Crystal	Space group	System	Theory	Remark	Result
intermetallic NiCuAl<sub>2</sub>	P4/mmm	(110) face, thickness t = 8.2 Å	PBE	doubtful: it includes the strain energy of another functional's geometry	surface energy 1.23 J/m2
InB<sub>3</sub>N<sub>2</sub>P<sub>2</sub>	Cm	-	PBE	doubtful: it includes the strain energy of another functional's geometry	formation energy -0.10 eV/atom